DFT results

Task: estimate the r2SCAN+rVV10 result for YIn3Te4 in No. 166.
Answer: bulk modulus K 37 GPa